| compound | symmetry | system | method | strain energy per atom [meV per atom] | uniaxial stress (tension positive) [GPa] |
|---|---|---|---|---|---|
| ordered Sn0.8Ge0.2S0.8Se1.2 | No. 156 | +3.6% [0001] uniaxial strain, lateral dimensions fixed | MACE-MPA-0+D3(BJ) (machine-learned potential) | 3.061 | 1.131 |